With r²SCAN+rVV10, we obtain for the etch step (*Ge)3Ge(OCH3) + H2O(g) → (*Ge)2Ge(OCH3)(OH) + *GeH (H2O breaking the Ge-Ge back bond) on Ge(111) with a monolayer of H (one on each outermost Ge atom) (1.25 nm² surface cell) a length of the new Ge-O bond in the product of 1.81 Å and a length of the new Ge-H bond in the product of 1.54 Å.